First-principles data

1. YPtAg2 [I4/mmm], neutral Pt-on-Y antisite, 36-atom cell: r2SCAN mean outward shift of the defect site's first shell of neighbours -0.071 Å, largest shift of a host atom 0.101 Å
2. Ca2NH [R-3m], neutral Ca vacancy, 28-atom cell: r2SCAN mean outward shift of the defect site's first shell of neighbours 0.223 Å, largest shift of a host atom 0.278 Å
3. W2MoVTe8 [Imm2], neutral W vacancy, 24-atom cell: rVV10 mean outward shift of the defect site's first shell of neighbours -0.066 Å, largest shift of a host atom 0.164 Å
4. BaCa₂LaNi [P4/mmm, #123], neutral Ni vacancy (VNi), 30-atom simulation cell: r2SCAN mean outward shift of the defect site's first shell of neighbours 0.078 Å, largest shift of a host atom 0.150 Å
5. Ta3B2As [P63/mmc], neutral As-on-B antisite, 36-atom cell: r2SCAN mean outward shift of the defect site's first shell of neighbours 0.189 Å, largest shift of a host atom 0.252 Å
6. YMn₂B₂ [I4/mmm, #139], neutral Mn vacancy (VMn), 25-atom simulation cell: r2SCAN mean outward shift of the defect site's first shell of neighbours 0.174 Å, largest shift of a host atom 0.176 Å
7. ZnCd3Se4 [P-43m], neutral Cd-on-Zn antisite, 32-atom cell: r2SCAN mean outward shift of the defect site's first shell of neighbours 0.169 Å, largest shift of a host atom 0.169 Å
8. In2GaAl3Sb6 [P1], neutral In vacancy, 36-atom cell: r2SCAN mean outward shift of the defect site's first shell of neighbours -0.348 Å, largest shift of a host atom 0.456 Å
9. Ga2AlPAs2 [P3m1], neutral As vacancy (site 3 of 4), 48-atom cell: r2SCAN mean outward shift of the defect site's first shell of neighbours -0.201 Å, largest shift of a host atom 0.317 Å
10. TaIr₂Ga [P4/mmm, #123], neutral Ta vacancy (VTa), 32-atom simulation cell: r2SCAN mean outward shift of the defect site's first shell of neighbours -0.074 Å, largest shift of a host atom 0.275 Å
11. BaCuCrTe₃ [P2₁/m, #11], neutral Te vacancy (VTe) (next to 1 Cr and 3 Cu), 24-atom simulation cell: r2SCAN mean outward shift of the defect site's first shell of neighbours -0.394 Å, largest shift of a host atom 1.341 Å
12. In₆NAs₅ [P3m1, #156], neutral antisite In on the As sublattice (InAs) (site 5 of 5), 36-atom simulation cell: r2SCAN mean outward shift of the defect site's first shell of neighbours 0.118 Å, largest shift of a host atom 0.269 Å
13. Ga₄Se₃S [Pmn2₁, #31], neutral Ga vacancy (VGa) (site 4 of 4), 32-atom simulation cell: r²SCAN+D3(BJ) mean outward shift of the defect site's first shell of neighbours -0.423 Å, largest shift of a host atom 0.985 Å
14. PtNi₅Al₆ [P4/mmm, #123], neutral Al vacancy (VAl) (site 2 of 3), 48-atom simulation cell: r2SCAN mean outward shift of the defect site's first shell of neighbours -0.025 Å, largest shift of a host atom 0.099 Å
15. Cd4ZnTe5 [I-4m2], neutral Zn-on-Cd antisite (site 1 of 2), 30-atom cell: r2SCAN mean outward shift of the defect site's first shell of neighbours -0.156 Å, largest shift of a host atom 0.156 Å
16. Zr₅AlSb₃ [P6₃/mcm, #193], neutral antisite Zr on the Al sublattice (ZrAl), 36-atom simulation cell: r2SCAN mean outward shift of the defect site's first shell of neighbours 0.096 Å, largest shift of a host atom 0.139 Å
17. Ti4TaN4 [I4/m], neutral Ta vacancy, 36-atom cell: r2SCAN mean outward shift of the defect site's first shell of neighbours 0.037 Å, largest shift of a host atom 0.090 Å
18. V₄Mo₅ [C2/m, #12], neutral vanadium vacancy (Vac_V) (site 1 of 2), 36-atom simulation cell: r2SCAN (remark: doubtful: the result may have an error that comes from the set-up or the analysis) mean outward shift of the defect site's first shell of neighbours -0.018 Å
19. BeTi [Pm-3m, #221], neutral Be vacancy (VBe), 64-atom simulation cell: r2SCAN mean outward shift of the defect site's first shell of neighbours -0.084 Å, largest shift of a host atom 0.084 Å
20. HfMn4Al [F-43m], neutral Al vacancy, 24-atom cell: PBEsol mean outward shift of the defect site's first shell of neighbours -0.004 Å, largest shift of a host atom 0.094 Å
21. KAgC2 [P4/mmm], neutral Ag vacancy, 32-atom cell: r2SCAN mean outward shift of the defect site's first shell of neighbours -0.020 Å, largest shift of a host atom 0.120 Å
22. CaPdCd [Pnma], neutral Ca vacancy, 24-atom cell: r2SCAN mean outward shift of the defect site's first shell of neighbours -0.020 Å, largest shift of a host atom 0.110 Å
23. Pd₃In [P6₃/mmc, #194], neutral Pd vacancy (VPd), 24-atom simulation cell: r2SCAN mean outward shift of the defect site's first shell of neighbours -0.030 Å, largest shift of a host atom 0.052 Å
24. AuTeSe [P2/c], neutral Au-on-Se antisite, 24-atom cell: r2SCAN mean outward shift of the defect site's first shell of neighbours 0.038 Å, largest shift of a host atom 0.609 Å
25. LiCu₃MnS₄ [P-43m, #215], neutral antisite Cu on the Mn sublattice (CuMn), 36-atom simulation cell: PBEsol mean outward shift of the defect site's first shell of neighbours 0.128 Å, largest shift of a host atom 0.128 Å
26. Ti₂V₈GeSi₅ [P1, #1], neutral antisite Ti on the vanadium sublattice (Ti_V) (site 4 of 4), 32-atom simulation cell: r2SCAN mean outward shift of the defect site's first shell of neighbours 0.021 Å, largest shift of a host atom 0.072 Å
27. LaRuIrP2 [P4/nmm], neutral Ru vacancy, 30-atom cell: r2SCAN mean outward shift of the defect site's first shell of neighbours 0.088 Å, largest shift of a host atom 0.101 Å
28. TiIrCuAl₆ [P4mm, #99], neutral Al vacancy (VAl) (next to 6 Al, 2 Cu and 2 Ir), 36-atom simulation cell: r2SCAN mean outward shift of the defect site's first shell of neighbours -0.094 Å, largest shift of a host atom 0.487 Å
29. NbAuAl2 [P4/mmm], neutral Al-on-Nb antisite, 32-atom cell: r2SCAN mean outward shift of the defect site's first shell of neighbours -0.028 Å, largest shift of a host atom 0.114 Å
30. CrCo₇ [Fm-3m, #225], neutral antisite Cr on the Co sublattice (CrCo) (next to 10 Co and 2 Cr), 32-atom simulation cell: r2SCAN (remark: doubtful) mean outward shift of the defect site's first shell of neighbours 0.008 Å, largest shift of a host atom 0.044 Å
31. Y₃Sc₂In₃N₈ [C2/m, #12], neutral In vacancy (VIn) (site 1 of 2), 32-atom simulation cell: r2SCAN mean outward shift of the defect site's first shell of neighbours 0.126 Å, largest shift of a host atom 0.141 Å
32. CsUAgSe3 [Cmcm], neutral U vacancy, 36-atom cell: PBEsol mean outward shift of the defect site's first shell of neighbours 0.238 Å, largest shift of a host atom 0.356 Å